Computed values

Task: estimate the G₀W₀@r²SCAN (with r²SCAN's spin-orbit coupling added) result for Ba1 F5 In1 (space group C2/c, no. 15).
Answer: calculated G0W0+SOC direct band gap 8.55 eV and calculated energy difference between the lowest direct and fundamental quasiparticle gaps (G₀W₀ including spin–orbit coupling) 0.12 eV

Q: What does G₀W₀@r²SCAN (with r²SCAN's spin-orbit coupling added) give for Ca2Sb2O7 (space group Imma)?
A: The calculated G0W0+SOC direct band gap is 4.82 eV and the calculated energy difference between the lowest direct and fundamental quasiparticle gaps (G₀W₀ including spin–orbit coupling) is 0.28 eV.

Q: What does G₀W₀@r²SCAN (with r²SCAN's spin-orbit coupling added) give for Bi2OSe2 (space group P4/nmm)?
A: The calculated G0W0+SOC direct band gap is 0.67 eV and the calculated energy difference between the lowest direct and fundamental quasiparticle gaps (G₀W₀ including spin–orbit coupling) is 0.00 eV.

Q: What does G₀W₀@r²SCAN (with r²SCAN's spin-orbit coupling added) give for As1 Sb3 Te6 (space group P21/m, no. 11)?
A: The calculated G0W0+SOC direct band gap is 0.35 eV and the calculated energy difference between the lowest direct and fundamental quasiparticle gaps (G₀W₀ including spin–orbit coupling) is 0.07 eV.

Q: What does G₀W₀@r²SCAN (with r²SCAN's spin-orbit coupling added) give for Ca6 O8 Zr1 (space group Fm-3m, no. 225)?
A: The calculated G0W0+SOC direct band gap is 6.82 eV and the calculated energy difference between the lowest direct and fundamental quasiparticle gaps (G₀W₀ including spin–orbit coupling) is 0.00 eV.

Task: estimate the G₀W₀@r²SCAN (with r²SCAN's spin-orbit coupling added) result for Ag1 In1 Mg2 Te4 (space group I-42m, no. 121).
Answer: calculated G0W0+SOC direct band gap 2.20 eV and calculated energy difference between the lowest direct and fundamental quasiparticle gaps (G₀W₀ including spin–orbit coupling) 0.00 eV

Q: What does G₀W₀@r²SCAN (with r²SCAN's spin-orbit coupling added) give for La2 Mg1 O4 (space group Cmce, no. 64)?
A: The calculated G0W0+SOC direct band gap is 5.66 eV and the calculated energy difference between the lowest direct and fundamental quasiparticle gaps (G₀W₀ including spin–orbit coupling) is 0.00 eV.

Q: What does G₀W₀@r²SCAN (with r²SCAN's spin-orbit coupling added) give for Cd1 S1 Se4 Zn4 (space group Imm2, no. 44)?
A: The calculated G0W0+SOC direct band gap is 2.53 eV and the calculated energy difference between the lowest direct and fundamental quasiparticle gaps (G₀W₀ including spin–orbit coupling) is 0.00 eV.

Task: estimate the G₀W₀@r²SCAN (with r²SCAN's spin-orbit coupling added) result for Sb1 Si1 Te3 (space group R-3, no. 148).
Answer: calculated G0W0+SOC direct band gap 0.79 eV and calculated energy difference between the lowest direct and fundamental quasiparticle gaps (G₀W₀ including spin–orbit coupling) 0.00 eV

Task: estimate the G₀W₀@r²SCAN (with r²SCAN's spin-orbit coupling added) result for Ag2ZnSiTe4 (space group I-4).
Answer: calculated G0W0+SOC direct band gap 1.51 eV and calculated energy difference between the lowest direct and fundamental quasiparticle gaps (G₀W₀ including spin–orbit coupling) 0.00 eV

Task: estimate the G₀W₀@r²SCAN (with r²SCAN's spin-orbit coupling added) result for As3 P1 Si2 Zn2 (space group C2, no. 5).
Answer: calculated G0W0+SOC direct band gap 1.90 eV and calculated energy difference between the lowest direct and fundamental quasiparticle gaps (G₀W₀ including spin–orbit coupling) 0.00 eV

Task: estimate the G₀W₀@r²SCAN result for cubic potassium aluminate.
Answer: calculated G0W0+SOC direct band gap 6.07 eV and calculated energy difference between the lowest direct and fundamental quasiparticle gaps (G₀W₀ including spin–orbit coupling) 0.00 eV

Q: What does G₀W₀@r²SCAN (with r²SCAN's spin-orbit coupling added) give for Cs1 O8 P2 Ta1 (space group C2/m, no. 12)?
A: The calculated G0W0+SOC direct band gap is 6.50 eV and the calculated energy difference between the lowest direct and fundamental quasiparticle gaps (G₀W₀ including spin–orbit coupling) is 0.08 eV.

Task: estimate the G₀W₀@r²SCAN (with r²SCAN's spin-orbit coupling added) result for cubic lead zirconate (space group Pm-3m, no. 221).
Answer: calculated G0W0+SOC direct band gap 3.26 eV and calculated energy difference between the lowest direct and fundamental quasiparticle gaps (G₀W₀ including spin–orbit coupling) 0.00 eV

Q: What does G₀W₀@r²SCAN (with r²SCAN's spin-orbit coupling added) give for PdSO3 (space group P21/m)?
A: The calculated G0W0+SOC direct band gap is 3.00 eV and the calculated energy difference between the lowest direct and fundamental quasiparticle gaps (G₀W₀ including spin–orbit coupling) is 0.21 eV.

Q: What does G₀W₀@r²SCAN (with r²SCAN's spin-orbit coupling added) give for Ga2 Ge1 Pb1 S6 (space group Fdd2, no. 43)?
A: The calculated G0W0+SOC direct band gap is 2.78 eV and the calculated energy difference between the lowest direct and fundamental quasiparticle gaps (G₀W₀ including spin–orbit coupling) is 0.00 eV.

Task: estimate the G₀W₀@r²SCAN (with r²SCAN's spin-orbit coupling added) result for Ga2 O7 Si2 (space group P21/c, no. 14).
Answer: calculated G0W0+SOC direct band gap 7.17 eV and calculated energy difference between the lowest direct and fundamental quasiparticle gaps (G₀W₀ including spin–orbit coupling) 0.11 eV

Q: What does G₀W₀@r²SCAN (with r²SCAN's spin-orbit coupling added) give for Ga2 O9 Sc4 (space group P21/c, no. 14)?
A: The calculated G0W0+SOC direct band gap is 6.06 eV and the calculated energy difference between the lowest direct and fundamental quasiparticle gaps (G₀W₀ including spin–orbit coupling) is 0.00 eV.

Task: estimate the G₀W₀@r²SCAN (with r²SCAN's spin-orbit coupling added) result for Ag2HgGeSe3S (space group Pmn21).
Answer: calculated G0W0+SOC direct band gap 0.63 eV and calculated energy difference between the lowest direct and fundamental quasiparticle gaps (G₀W₀ including spin–orbit coupling) 0.00 eV

Q: What does G₀W₀@r²SCAN (with r²SCAN's spin-orbit coupling added) give for S2 Sb2 Te1 (space group C2/m, no. 12)?
A: The calculated G0W0+SOC direct band gap is 0.87 eV and the calculated energy difference between the lowest direct and fundamental quasiparticle gaps (G₀W₀ including spin–orbit coupling) is 0.12 eV.

Task: estimate the G₀W₀@r²SCAN (with r²SCAN's spin-orbit coupling added) result for CsSbO2 (space group C2/c).
Answer: calculated G0W0+SOC direct band gap 4.41 eV and calculated energy difference between the lowest direct and fundamental quasiparticle gaps (G₀W₀ including spin–orbit coupling) 0.00 eV

Q: What does G₀W₀@r²SCAN (with r²SCAN's spin-orbit coupling added) give for chalcopyrite MgSnP2?
A: The calculated G0W0+SOC direct band gap is 2.28 eV and the calculated energy difference between the lowest direct and fundamental quasiparticle gaps (G₀W₀ including spin–orbit coupling) is 0.00 eV.

Q: What does G₀W₀@r²SCAN (with r²SCAN's spin-orbit coupling added) give for Nb2 O8 Ti1 Zn1 (space group P2, no. 3)?
A: The calculated G0W0+SOC direct band gap is 4.39 eV and the calculated energy difference between the lowest direct and fundamental quasiparticle gaps (G₀W₀ including spin–orbit coupling) is 0.06 eV.

Q: What does G₀W₀@r²SCAN (with r²SCAN's spin-orbit coupling added) give for O7 P4 Se1 (space group P-1, no. 2)?
A: The calculated G0W0+SOC direct band gap is 6.34 eV and the calculated energy difference between the lowest direct and fundamental quasiparticle gaps (G₀W₀ including spin–orbit coupling) is 0.11 eV.